1. initially bare Al(100), after adsorbing 12.6 Br per nm², 1.27 nm² cell: r2SCAN+rVV10 (remark: a rebuilt layer, which a real surface needn't reach; from a provisional projection) initial-state average ICOHP of the back bonds to Al left unbroken, for surface Al that gains 1 added Br neighbours -1.92 eV, final-state average ICOHP of the unbroken back bonds to Al of surface Al atoms having 1 added Br neighbours -2.18 eV
2. initially clean α-Al2O3(1-102) surface after adsorption of 0.8 HF molecules per nm², 1.22 nm^2 surface supercell: r2SCAN+rVV10 (remark: from a provisional projection) mean ICOHP in the starting surface of the oxygen–aluminum back bonds that remain intact, surface O subsequently bonded to 1 added H -5.51 eV, mean ICOHP of remaining oxygen–aluminum back bonds after the modification at surface O attached to 1 added H -3.87 eV
3. 3/4-ML F-covered AlN(0001) (ML = one F per top Al) after uptake of 6.0 HF per nm², 1.00 nm^2 surface supercell: r2SCAN+rVV10 (remark: a rebuilt layer, which a real surface needn't reach; from a provisional projection; the polar slab has an unscreened field) average ICOHP of the intact N–Al back bonds before surface modification (lifted surface N bonded to 3 added H) -5.81 eV, ⟨ICOHP⟩ of intact N–Al back bonds after modification (lifted surface N carrying 3 added H) -4.58 eV